We ran r²SCAN+rVV10 with HSE06 band edges on a tetragonal PbTiO3(100)/rhombohedral NaTmS2(10-14) heterostructure (remark: 4f levels left out) and found that its valence band offset Ev(PbTiO3) − Ev(NaTmS2) is -1.00 eV and its conduction band offset Ec(PbTiO3) − Ec(NaTmS2) is -1.31 eV.

We ran r²SCAN+rVV10 on cubic GaSb(100) covered by orthorhombic WP2(010) and found that its minimum atom–atom distance between film and substrate is 2.34 Å and its interface dipole is 0.627 eV.